DFT results

| compound | symmetry | system | theory | remark | energy of substitution [eV] |
|---|---|---|---|---|---|
| AlIn₂P₂As | #156 | selenium-for-phosphorus substitution (SeP) (next to 3 Al and 1 In), sublattice concentration 1/8 | PBE+D3(BJ) | doubtful: it includes the strain energy of another functional's geometry | 0.34 |
| cubic SnO₂ | #205 | chromium-for-tin substitution (CrSn), sublattice concentration 1/8 | PBEsol | - | 0.46 |
| MoCo2 | Fd-3m | Pt substituting for Co, 1 in 16 | MACE-MPA-0 (machine-learned potential) | - | 0.13 |
| Mg₂GeSiN₄ | #4 | carbon-for-nitrogen substitution (CN) (site 4 of 4), sublattice concentration 1/16 | MACE-MPA-0 (machine-learned potential) | - | 3.02 |